Calculated properties

Crystal, Space group, Case, Functional, Remark, Result
the gas-phase abstraction Al(C2H5)3 + CF3 → Al(CH3CH)(C2H5)2 + CHF3, -, -, transition-state theory with Eckart tunneling on ωB97M-V//ωB97X-D3(BJ), -, log10 of the fraction of collisions leading to reaction at 100 °C (high-pressure limit) -6.6; log10 of the fraction of collisions leading to reaction at 200 °C (high-pressure limit) -6.3; log10 of the fraction of collisions leading to reaction at 300 °C (high-pressure limit) -6.1; log10 of the fraction of collisions leading to reaction at 400 °C (high-pressure limit) -5.9
OH-terminated m-ZrO₂(-111) (4.5 bridging OH nm⁻²), -, "surface Zr atom (bonded to 6 O; 1.4 Å below the adsorbate-free surface's top heavy atom) beside intact adsorbed acetone, coverage 0.75 per nm²", HSE06 ΔSCF on r²SCAN+rVV10 geometries, "its lab check passed, but had no case like this; a bond of the surface opens; less sure for a transition metal in a compound", Zr 3d5/2 chemical shift referenced to the substrate's own Zr 3d5/2 line 0.41 eV
the reaction AlH3* → AlH2* + H* on Al-terminated Ni2Al3(10-11), -, -, rev-vdW-DF2, this method missed its lab check, "intrinsic activation energy of the surface step, from the adsorbed reactant 0.42 eV; transition-state energy relative to the gas-phase reactant -1.95 eV"
AlH₃(N(CH₃)₃)(a) → AlH₂(N(CH₃)₃)(a) + H(a) on RuAl (110) with Al/Ru termination, -, -, rev-vdW-DF2, it probably has a faster way to split, "Al–H distance in the transition state, breaking bond 2.48 Å; transition-state imaginary-mode wavenumber with immobile slab atoms, sign dropped 420 cm-1; Q_ads^TS (Bader, net) 0.61 e; ZPE difference between transition state and initial state -0.05 eV"
trinickel silicide (Ni₃Si), "Pm-3m, no. 221", bromine trapped by the silicon vacancy, r²SCAN+rVV10 on rescaled r²SCAN geometries, "not checked against measurements; the small cell strains the interstitial, raising its energy", log10 of the vacancy concentration per host atom required to trap 50% of the Br at 100 °C -92.3; log10 of the vacancy concentration per host atom required to trap 50% of the Br at 400 °C -50.8; log10 of the vacancy concentration per host atom required to trap 50% of the Br at 800 °C -31.6
scandium trialuminide (Al₃Sc), "Pm-3m, no. 221", "L12 structure, under a constant hydrostatic pressure of 8 GPa, in shear on (111) along [11-2], other stresses relaxed, stress and strain counted from the hydrostatic state", DFT-PBEsol, not checked against measurements, ideal shear strength τ_max (first peak of true stress vs. strain) 8.48 GPa; γ_eng at τ_peak 17.5 %
"MoBr_ad → Mo_ad + Br_ad on MoSi₂(10-11) (hexagonal, Si termination)", -, -, harmonic transition-state theory on RPBE//rev-vdW-DF2, "the surface itself rearranges; no saddle, and the path may rise further", log10 of the backward rate constant in site⁻¹ s⁻¹ at 300 °C and unit coverages 13.1
bilayer of GaSe-type GaInS2 (S-Ga-In-S from the bottom) on SnS2 sliding from AbC AbbA to AbC BccB stacking, -, "sites lettered from the bottom, anions in capitals, strained to a common lattice", DFT (LDA), not checked against measurements, "lattice constant a 3.640 Å; change in the electrostatic potential step (top vacuum minus bottom vacuum) 9.0 mV; reversible 2D polarisation P_⊥ (half the absolute change in perpendicular dipole moment per unit area) 0.040 pC/m; sliding barrier out of AbC AbbA stacking 19.86 meV per unit cell; sliding barrier normalized by interface area, starting from AbC AbbA stacking 1.731 meV/Å²; ΔE_slide out of AbC BccB stacking 17.88 meV per unit cell"
a-InGaZnO (In:Ga:Zn = 2:3:1), -, "O atom (bonded to 1 In and 2 Ga; 2.99 Å from the defect) at interstitial H (charge -1; as H on metal; nearest metals Ga at 1.7 Å, Zn at 1.7 Å, Ga at 2.5 Å, In at 3.5 Å and In at 3.6 Å)", DFT-r2SCAN, "not checked against measurements; a learned potential made the glass; usually not the lowest form at this charge; includes a lasting rearrangement of the glass; without the cell's charged background, about 0.2 eV higher per unit of positive charge; with the core hole its sign may differ", "initial-state oxygen 1s core-electron binding energy minus its mean value in the film without defects -0.20 eV; O 1s binding energy shift in the initial-state approximation, relative to the same atom without the defect 0.05 eV"
CHCNH adsorbed on Pt(111), -, -, rev-vdW-DF2, -, net adsorbate charge (Bader partitioning of the electron density) -0.04 e; adsorption-induced work function change at a coverage of one adsorbate per 1.29 nm² -0.13 eV; highest-frequency harmonic mode of the adsorbate 3393 cm-1
adsorbate-free Ta(110), -, "C atom (bonded to 3 H and C) of intact adsorbed EtOH, coverage 0.81 per nm²", r²SCAN ΔSCF on r²SCAN+rVV10 geometries, "not checked against measurements; at best metastable, as a reacted form is lower", "core-level C 1s binding-energy shift (relative to C bonded to 3 H and C in gaseous EtOH, after adding the adsorbate-free surface's work function) -0.32 eV; initial-state part of the C 1s shift (relative to C bonded to 3 H and C in gaseous EtOH, after adding the adsorbate-free surface's work function) 1.70 eV; final-state (screening) part of the C 1s shift (relative to C bonded to 3 H and C in gaseous EtOH, after adding the adsorbate-free surface's work function) -2.02 eV"
a-InGaZnO (In:Ga:Zn = 1:4:1), -, "O atom (bonded to 1 In and 2 Ga at 1.83 to 2.12 Å), defect-free, quenched sample 3", r²SCAN with semicore states, such values missed their lab check; a learned potential made the glass, ¹⁷O quadrupole coupling constant (C_Q) 5.72 MHz
"EtSH adsorbed on hydroxylated MgO(111), with 13.1 bridging OH per nm²", -, "coverage 1.09 per nm², intact", ωB97M-V//r²SCAN+rVV10, not checked against measurements, adsorption energy E_ads (negative = exothermic) -0.44 eV
corundum (alumina), -, "platinum interstitial (Ptᵢ), net spin 0 μB at charge +4 and 1 μB at charge +3", DFT-HSE06, the same atoms are lower as another defect; an unsure charge correction, mass-weighted lattice relaxation ΔQ between the +4 and +3 charge states 1.62 amu^½ Å; largest shift in atomic position between the relaxed +4 and +3 charge states 0.20 Å
amorphous In-Ga-O with In:Ga = 1:1, -, "Ga atom (bonded to 4 O at 1.82 to 1.90 Å), defect-free, quenched sample 7", LAK on r²SCAN geometries, such values missed their lab check; a learned potential made the glass, nuclear quadrupole coupling constant C_Q of ⁷¹Ga -14.4 MHz
amorphous Ga-Zn-O with Ga:Zn = 2:1, -, "O atom (bonded to 2 Ga and 1 Zn at 1.79 to 1.96 Å), defect-free, quenched sample 3", LAK on r²SCAN geometries, "such values missed their lab check; a learned potential made the glass; the sign means little, as η is near 1", ¹⁷O quadrupole coupling constant (C_Q) -4.09 MHz